Calculated properties

Formula; System; Functional; Remark; Result
amorphous In-Ga-Zn-O (In:Ga:Zn = 2:1:1); "Zn atom (bonded to 4 O; 3.26 Å from the defect) at interstitial H (charge -1; as a hydroxyl; nearest metals In at 2.6 Å, Zn at 2.6 Å, In at 2.6 Å, In at 2.6 Å and Zn at 2.7 Å)"; LAK on r²SCAN geometries; "such values missed their lab check; a learned potential made the glass; it may ionize in a larger cell; metals trap two of the electrons, and in HSE06 such forms are almost never as stable as charge +1"; quadrupole coupling C_Q of ⁶⁷Zn -23.3 MHz
the reaction cyclo[CH2CH2CH2CH2CH2CH2]* → cyclo[CH2CH2CH2CH2CH2CH]* + H* on Al-terminated RuAl(100); -; RPBE//rev-vdW-DF2; not checked against measurements; reaction energy (each species adsorbed separately) 0.21 eV